First-principles data

In3Al2P4As [#44] | GGA-PBEsol | harmonic average of the effective mass of holes over crystal directions 0.207 m_0 | GH 35.60 GPa | polycrystalline Young's modulus (Hill) 91.67 GPa | Poisson's ratio (Voigt–Reuss–Hill average) 0.287 | empirically predicted hardness HV 5.376 GPa
Rb4SSe [R-3m] | DFT-LDA (remark: doubtful) | harmonic average of the effective mass of holes over crystal directions 2.422 m_0
Y2Cl2I3Br [#1] | r²SCAN+rVV10 | harmonic average of the effective mass of holes over crystal directions 1.218 m_0
CaGa2Sb2O7 [#155] | r2SCAN meta-GGA (remark: doubtful) | harmonic average of the effective mass of holes over crystal directions 1.466 m_0
SrMgSeTe [#160] | r2SCAN meta-GGA | harmonic average of the effective mass of holes over crystal directions 0.466 m_0
LaYSe4 [#12] | DFT-LDA (remark: doubtful) | harmonic average of the effective mass of holes over crystal directions 0.848 m_0
NaK2AgO2 [#139] | v2-sregTM | harmonic average of the effective mass of holes over crystal directions 2.228 m_0
AcZn2VN4 [#121] | r2SCAN meta-GGA | harmonic average of the effective mass of holes over crystal directions 0.696 m_0
K2TiO3 [Imm2] | GGA-PBEsol | harmonic average of the effective mass of holes over crystal directions 2.554 m_0 | GH 29.36 GPa | polycrystalline Young's modulus (Hill) 75.94 GPa | Poisson's ratio (Voigt–Reuss–Hill average) 0.293 | polycrystalline longitudinal elastic wave velocity vl 5.657 km s⁻¹
Li2ZnGeTe4 [I-42m] | r2SCAN meta-GGA (remark: doubtful) | harmonic average of the effective mass of holes over crystal directions 0.364 m_0
LiIn3P2Se2 [#115] | r2SCAN meta-GGA | harmonic average of the effective mass of holes over crystal directions 0.318 m_0
RbK3Po2 [P-4m2] | GGA-PBEsol (remark: doubtful) | harmonic average of the effective mass of holes over crystal directions 2.262 m_0
Sc2YAl3N6 [#156] | r²SCAN+rVV10 | harmonic average of the effective mass of holes over crystal directions 0.455 m_0
YSc3In2N6 [#10] | GGA-PBEsol | harmonic average of the effective mass of holes over crystal directions 0.345 m_0 | GH 122.8 GPa | polycrystalline Young's modulus (Hill) 303.0 GPa | Poisson's ratio (Voigt–Reuss–Hill average) 0.234 | polycrystalline longitudinal elastic wave velocity vl 7.604 km s⁻¹
AlNbO4 [#216] | TASK (remark: doubtful) | harmonic average of the effective mass of holes over crystal directions 2.400 m_0
K3NbO4 [#44] | DFT-LDA | harmonic average of the effective mass of holes over crystal directions 2.898 m_0
Cs2CdO2 [I4/mmm] | GGA-PBEsol (remark: doubtful) | harmonic average of the effective mass of holes over crystal directions 1.725 m_0
Ba4CaTe5 [#139] | vdW-DF2 | harmonic average of the effective mass of holes over crystal directions 0.438 m_0
Mg2Cd3ZnTe6 [C222] | DFT-LDA | harmonic average of the effective mass of holes over crystal directions 0.231 m_0
CdZn3Se2Te2 [#160] | SCAN+rVV10 | harmonic average of the effective mass of holes over crystal directions 0.232 m_0
BeMn2O8 [#164] | rVV10 (remark: doubtful) | harmonic average of the effective mass of holes over crystal directions 1.971 m_0
AgCuCdSiSe4 [#82] | DFT-LDA (remark: doubtful: the gap is so narrow that the bands may be inverted) | harmonic average of the effective mass of holes over crystal directions 0.113 m_0
BaAlGaTe4 [#111] | PBEsol+D3(BJ) | harmonic average of the effective mass of holes over crystal directions 0.264 m_0 | largest normal-mode wavenumber at the simulation cell's Brillouin-zone center 340.1 cm⁻¹
Sn2Se3S [#5] | r²SCAN+rVV10 (remark: doubtful: it relaxed to a cell whose proportions differ from the given one's by over 8%) | harmonic average of the effective mass of holes over crystal directions 0.440 m_0 | ΔH_mix relative to SnSe2 (I-42d) and SnS2 (I-42d) 2.044 meV atom⁻¹
NiZrO3 [#148] | GGA-PBEsol (remark: doubtful: two programs disagree under PBEsol) | harmonic average of the effective mass of holes over crystal directions 5.723 m_0
Cd2Zn2S3Se [#35] | BEEF-vdW | harmonic average of the effective mass of holes over crystal directions 0.310 m_0 | GH 21.19 GPa | polycrystalline Young's modulus (Hill) 56.31 GPa | Poisson's ratio (Voigt–Reuss–Hill average) 0.329 | polycrystalline longitudinal elastic wave velocity vl 4.279 km s⁻¹
K2PdSe2 [#36] | r²SCAN+D3(BJ)-ATM (remark: doubtful) | harmonic average of the effective mass of holes over crystal directions 1.608 m_0
Rb2As2Cl3F5 [#1] | HSE06 hybrid DFT (remark: doubtful) | harmonic average of the effective mass of holes over crystal directions 6.529 m_0
InAl3AsSb3 [#38] | GGA-PBEsol | harmonic average of the effective mass of holes over crystal directions 0.124 m_0 | GH 28.26 GPa | polycrystalline Young's modulus (Hill) 72.24 GPa | Poisson's ratio (Voigt–Reuss–Hill average) 0.278 | empirically predicted hardness HV 4.268 GPa
LiHf2N3 [#164] | r2SCAN meta-GGA | harmonic average of the effective mass of holes over crystal directions 0.770 m_0
Cs2Rb2TlBr5 [#5] | DFT-LDA (remark: doubtful) | harmonic average of the effective mass of holes over crystal directions 1.092 m_0
BaHfF6 [#166] | r²SCAN+D3(BJ)-ATM (remark: doubtful) | harmonic average of the effective mass of holes over crystal directions 3.227 m_0